Calculated properties

* MgO, Ni(Mg), charge -1, spin 1/2, about D2h symmetry, nucleus: Mg with 6 O at 1.99 to 2.12 Å, 4.23 Å from the atom with the most spin, mean of 2 alike: PBEsol on HSE06 geometries (remark: not a gapped ground state in this method; the isotropic part lacks core polarization) isotropic HFCC of magnesium-25 -0.91 MHz, b(²⁵Mg) = (A∥ − a)/2 -0.14 MHz